First-principles data

formula & case & functional & remark & total Bader charge of the atoms that came from the gas (at the transition state) [e] & total Bader charge of the atoms that came from the gas (with the products adsorbed) [e] \\
\hline
amorphous SiO2 with 4.1 F per nm² & etch step (*O)2SiF2 + CF4(g) → (*O)SiF3 + *OCF3 (CF4 breaking the Si-O back bond), at the Si that starts bonded to F at 1.56, F at 1.58, O at 1.60 and O at 1.61 Å, whose 1.61 Å bond breaks, 1.45 nm² cell & r2SCAN+rVV10 & one patch of a glass that a learned potential made; one site of one small amorphous model; the surface is metastable, as it has a lower form; charges from the smooth valence density & -0.05 & -0.27 \\